DFT results

Formula; Space group; Case; Theory; Remark; Result
ordered Cd0.5Zn0.5Se; Cm; Se-on-Zn antisite (Se_Zn), 2a site at (0.75, 0, 0.24); r2SCAN+rVV10 with HSE06 band edges; further charges may be stable; "zero-phonon line (ZPL) for electron capture at q = +1 1.32 eV; Franck-Condon shift dFC for capture of an electron by a center of charge +1 0.46 eV; ⟨ħω⟩ (e⁻ capture, initial q = +1) 20 meV; Huang–Rhys factor (lower bound) for electron capture in the +1 charge state 22.8; classical nonradiative multiphonon (NMP) barrier for electron capture in charge state +1 0.40 eV; PL peak position for radiative electron capture by the +1 charge state 0.86 eV"
Ca2TiSnSi2O10; P-1; Al on Ti's site; r2SCAN with HSE06 band edges; -; "zero-phonon line (ZPL) for electron capture at q = 0 3.10 eV; Franck-Condon shift dFC for capture of an electron by a center of charge 0 1.34 eV; ⟨ħω⟩ (e⁻ capture, initial q = 0) 64 meV; Huang–Rhys factor (lower bound) for electron capture in the 0 charge state 21.1; classical nonradiative multiphonon (NMP) barrier for electron capture in charge state 0 0.58 eV; PL peak position for radiative electron capture by the 0 charge state 1.76 eV"
tetragonal perovskite SrZrO3; -; Zr-site Fe (Fe_Zr); r2SCAN with HSE06 band edges; "further charges may be stable; The perfect crystal gains by a distortion that a defect or a carrier set off in another calculation, so it is probably unstable at 0 K, and these numbers are for the undistorted form"; "zero-phonon line (ZPL) for electron capture at q = 0 3.27 eV; Franck-Condon shift dFC for capture of an electron by a center of charge 0 1.31 eV; ⟨ħω⟩ (e⁻ capture, initial q = 0) 75 meV; Huang–Rhys factor (lower bound) for electron capture in the 0 charge state 17.4; classical nonradiative multiphonon (NMP) barrier for electron capture in charge state 0 0.74 eV; PL peak position for radiative electron capture by the 0 charge state 1.97 eV"
KF·2H2O; Pmc21; interstitial F (F_i); r2SCAN+rVV10 with HSE06 band edges; -; "zero-phonon line (ZPL) for electron capture at q = 0 5.08 eV; Franck-Condon shift dFC for capture of an electron by a center of charge 0 2.98 eV; PL peak position for radiative electron capture by the 0 charge state 2.10 eV; emission FWHM at room temperature for electron capture in charge state 0 1.32 eV"